Compound, Symmetry, Theory, Result
dichromium phosphide, P-62m, DFT (r2SCAN), "normalized volume derivative of the magnetic moment, (V/M)(dM/dV) 1.54; bulk modulus B 102 GPa"
YPSe2S2, P-1, r2SCAN+rVV10 shifted to the HSE06 gap, "long-wavelength refractive index 2.38; ε_inf 5.69; n at 589 nm 2.53; birefringence in the long-wavelength limit 0.191; birefringence at 589 nm 0.223; E_onset (direct absorption, α = 1/μm) 2.51 eV"